[r²SCAN] amorphous InGaO_x (In/Ga = 1/1), Ga atom (bonded to 4 O; to 5 O without the defect; 2.29 Å from the defect) at an O vacancy (charge +2; the missing O was bonded to 3 In and 1 Ga; nearest metals In at 2.2 Å, Ga at 2.3 Å, In at 2.5 Å, In at 2.6 Å and Ga at 3.8 Å) (remark: such values missed their lab check; a learned potential made the glass): ⁷¹Ga QCC (C_Q) = 13.2 MHz, quadrupole asymmetry parameter η = 0.56
[LAK on r²SCAN geometries] amorphous mixed oxide of indium, gallium and zinc in the atomic proportions 5:1:6, Ga atom (bonded to 4 O; 3.90 Å from the defect) at interstitial H (charge +1; as a hydroxyl; nearest metals Zn at 2.5 Å, Zn at 2.6 Å, In at 2.7 Å, In at 3.0 Å and Zn at 3.3 Å) (remark: such values missed their lab check; a learned potential made the glass; the sign means little, as η is near 1): ⁷¹Ga QCC (C_Q) = 18.7 MHz
[LAK on r²SCAN geometries] amorphous GaZnO_x (Ga/Zn = 1/1), Ga atom (bonded to 4 O; 3.22 Å from the defect) at interstitial H (charge -1; as a hydroxyl; nearest metals Zn at 2.3 Å, Ga at 2.3 Å, Ga at 2.5 Å, Ga at 3.2 Å and Zn at 3.3 Å) (remark: such values missed their lab check; a learned potential made the glass; it may ionize in a larger cell; metals trap two of the electrons, and in HSE06 such forms are almost never as stable as charge +1; includes a lasting rearrangement of the glass): ⁷¹Ga QCC (C_Q) = 9.6 MHz
[HSE06 on r²SCAN geometries] InGaZnO4 with an amorphous structure, Ga atom (bonded to 4 O; 3.27 Å from the defect) at an O vacancy holding two H (charge 0; as two H on metals; the missing O was bonded to 1 In, 1 Ga and 1 Zn; nearest metals Ga at 1.8 Å, Zn at 2.2 Å, In at 2.3 Å, Zn at 2.8 Å and Ga at 3.6 Å) (remark: such values missed their lab check; a learned potential made the glass; includes a lasting rearrangement of the glass): ⁷¹Ga QCC (C_Q) = -5.8 MHz
[HSE06 on r²SCAN geometries] amorphous mixed oxide of indium, gallium and zinc in the atomic proportions 2:1:1, Ga atom (bonded to 4 O; 2.83 Å from the defect) at interstitial H (charge -1; as H on metal; nearest metals Ga at 1.7 Å, Ga at 1.7 Å, Ga at 2.8 Å, Ga at 3.1 Å and Zn at 3.3 Å) (remark: such values missed their lab check; a learned potential made the glass; usually not the lowest form at this charge): ⁷¹Ga QCC (C_Q) = 17.8 MHz
[r²SCAN] amorphous In-Ga-Zn oxide (In:Ga:Zn = 1:3:2), Ga atom (bonded to 4 O; 3.67 Å from the defect) at an O vacancy (charge 0; the missing O was bonded to 3 Ga; nearest metals Ga at 1.4 Å, Ga at 1.6 Å, Ga at 3.3 Å, Zn at 3.3 Å and Zn at 3.3 Å) (remark: such values missed their lab check; a learned potential made the glass; the sign means little, as η is near 1): ⁷¹Ga QCC (C_Q) = 7.6 MHz, quadrupole asymmetry parameter η = 0.96
[HSE06 on r²SCAN geometries] amorphous mixed oxide of indium, gallium and zinc in the atomic proportions 1:2:1, Ga atom (bonded to 5 O; to 4 O without the defect; 2.55 Å from the defect) at an O vacancy holding two H (charge +2; as one H on metal and a hydroxyl; the missing O was bonded to 1 In, 2 Ga and 1 Zn; nearest metals Ga at 1.7 Å, Ga at 2.2 Å, In at 2.4 Å, Zn at 2.5 Å and Zn at 3.6 Å) (remark: such values missed their lab check; a learned potential made the glass): ⁷¹Ga QCC (C_Q) = -14.1 MHz
[r²SCAN] Ga2O3 with an amorphous structure, Ga atom (bonded to 4 O; 3.81 Å from the defect) at an O vacancy holding two H (charge +2; as one H on metal and a hydroxyl; the missing O was bonded to 3 Ga; nearest metals Ga at 1.8 Å, Ga at 1.9 Å, Ga at 2.4 Å, Ga at 3.1 Å and Ga at 3.5 Å) (remark: such values missed their lab check; a learned potential made the glass): ⁷¹Ga QCC (C_Q) = 13.2 MHz, quadrupole asymmetry parameter η = 0.48
[r²SCAN with semicore states] amorphous mixed oxide of indium, gallium and zinc in the atomic proportions 2:2:1, Ga atom (bonded to 4 O at 1.84 to 1.89 Å), defect-free quenched configuration #8 (remark: such values missed their lab check; a learned potential made the glass; the sign means little, as η is near 1): ⁷¹Ga QCC (C_Q) = 17.7 MHz
[HSE06 on r²SCAN geometries] amorphous In-Ga-Zn oxide (In:Ga:Zn = 2:3:1), Ga atom (with a share of the trapped electrons; neighbours O at 1.83, 1.87 and 1.90 Å; nearest metal Ga at 2.59 Å; 1.48 Å from the defect) at an O vacancy (charge 0; the missing O was bonded to 1 In and 2 Ga; nearest metals Ga at 1.5 Å, Ga at 1.5 Å, In at 2.3 Å, Ga at 2.7 Å and Ga at 3.5 Å) (remark: such values missed their lab check; a learned potential made the glass): ⁷¹Ga QCC (C_Q) = -5.4 MHz, quadrupole asymmetry parameter η = 0.82
[r²SCAN] amorphous mixed oxide of indium, gallium and zinc in the atomic proportions 1:3:6, Ga atom (bonded to 4 O at 1.84 to 1.88 Å), defect-free quenched configuration #3 (remark: such values missed their lab check; a learned potential made the glass): ⁷¹Ga QCC (C_Q) = 11.1 MHz, quadrupole asymmetry parameter η = 0.87
[r²SCAN] amorphous mixed oxide of indium, gallium and zinc in the atomic proportions 1:4:1, Ga atom (bonded to 4 O at 1.82 to 1.95 Å), defect-free quenched configuration #1 (remark: such values missed their lab check; a learned potential made the glass): ⁷¹Ga QCC (C_Q) = 14.3 MHz, quadrupole asymmetry parameter η = 0.62
[r²SCAN] amorphous InGaO_x (In/Ga = 2/1), Ga atom (bonded to 4 O; 2.93 Å from the defect) at interstitial H (charge -1; as H on metal; nearest metals In at 1.9 Å, Ga at 2.4 Å, In at 2.6 Å, Ga at 2.9 Å and In at 3.0 Å) (remark: such values missed their lab check; a learned potential made the glass; usually not the lowest form at this charge): ⁷¹Ga QCC (C_Q) = 14.1 MHz, quadrupole asymmetry parameter η = 0.45
[HSE06 on r²SCAN geometries] amorphous mixed oxide of indium, gallium and zinc in the atomic proportions 4:2:3, Ga atom (bonded to 4 O at 1.82 to 1.88 Å), defect-free quenched configuration #2 (remark: such values missed their lab check; a learned potential made the glass): ⁷¹Ga QCC (C_Q) = 22.1 MHz
[r²SCAN] amorphous GaZnO_x (Ga/Zn = 5/1), Ga atom (bonded to 5 O at 1.87 to 1.94 Å), defect-free quenched configuration #1 (remark: such values missed their lab check; a learned potential made the glass): ⁷¹Ga QCC (C_Q) = 12.0 MHz, quadrupole asymmetry parameter η = 0.40
[HSE06 on r²SCAN geometries] amorphous mixed oxide of indium, gallium and zinc in the atomic proportions 1:1:2, Ga atom (bonded to 4 O; 3.55 Å from the defect) at an O vacancy holding one H (charge +1; as H on metal; the missing O was bonded to 1 In, 1 Ga and 2 Zn; nearest metals In at 2.0 Å, Zn at 2.3 Å, Zn at 2.4 Å, Ga at 2.7 Å and Zn at 3.5 Å) (remark: such values missed their lab check; a learned potential made the glass; includes a lasting rearrangement of the glass): ⁷¹Ga QCC (C_Q) = 12.5 MHz